Formula; Symmetry; Theory; Result
C32H22Cl2N2O4Pd; P-1, #2; r2SCAN+rVV10; "quadrupole coupling size (Cl) 38.5 MHz; highest NQR line (Cl) 19.3 MHz"
Sn3Pd4Ba2Ge; P-4m2, #115; DFT (r2SCAN); "permittivity at 633 nm (ε1) -9.5; permittivity at 633 nm (ε2) 10"
Sr2Mg4InGe3; P-4m2; DFT (r2SCAN); "absorption of a small sphere in water (400 to 700 nm) 11 μm²/μm³; absorption of a small sphere in water (700 to 1350 nm) 8.0 μm²/μm³"
UPdGa5; P4/mmm; DFT (r2SCAN); "plasma frequency 3.59 eV; rms Fermi velocity 4.60 ×10⁵ m/s; resistivity times mean free path 21.1 ×10⁻¹⁶ Ω m²; lowest plasma frequency 2.39 eV; highest plasma frequency 4.05 eV; resistivity times mean free path along best axis 18.3 ×10⁻¹⁶ Ω m²"
CrGeIrO6; P4_2nm, #102; r2SCAN+U; "site moments (Cr) 2.25 μB; site moments (Ir) -0.69 μB"
WNiRh; Imm2; DFT (r2SCAN); "mean Bader basin volume (W) 13.7 Å³; mean Bader basin volume (Ni) 11.2 Å³; mean Bader basin volume (Rh) 15.0 Å³"
MoMnGaC; P-6m2; DFT (r2SCAN); bulk modulus 149 GPa
CuRuLa2; Amm2, #38; DFT (r2SCAN); "states at the Fermi level per eV per atom of its element (La 5d) 0.71; states at the Fermi level per eV per atom of its element (La 4f) 0.075; states at the Fermi level per eV per atom of its element (Ru 4d) 0.47; states at the Fermi level per eV per atom of its element (Cu 3d) 0.057"
Ca2O2F2; C2/m, #12; DFT (r2SCAN); elastic constant (C46) 15.9 GPa
Cu4TlSe3; P4/mmm, #123; DFT (r2SCAN); "field gradient Vzz (Tl) 1.62 ×10²¹ V/m²; field gradient's asymmetry (Tl) 0.00; field gradient Vzz (Cu) -2.77 ×10²¹ V/m²; field gradient's asymmetry (Cu) 0.03; quadrupole coupling size (Cu) 14.8 MHz; highest NQR line (Cu) 7.38 MHz"
Sn3Pd12Sc; P4/mmm, #123; DFT (r2SCAN); "mean Bader basin volume (Sc) 9.9 Å³; mean Bader basin volume (Pd) 16.6 Å³; mean Bader basin volume (Sn) 15.5 Å³"
RbNa2TaO4; I-42m; DFT (r2SCAN); "electron mass (in the ab plane) 0.56 m_e; electron mass (along c) 0.60 m_e"